First-principles data

Y2ZnGa3 (P3m1) by PET-MAD-S 1.6 (machine-learned potential) => ΔH_f -0.73 eV per atom
AlIn2As2Sb (Cm, no. 8), (0 1 0) surface plane, thickness t = 10.8 Å by DFT-PBEsol => E_surf 0.54 J/m2
Hf5In (P4/mmm) by DFT-PBEsol => electronic DOS in a window of about ±0.4 eV centered on the Fermi energy 1.062 states/eV per atom
Na3Tl2Br5 (C2/m), (100) surface, 18.9 Å film by DFT (LDA) (remark: doubtful: it includes the strain energy of another functional's geometry) => E_surf 0.25 J/m2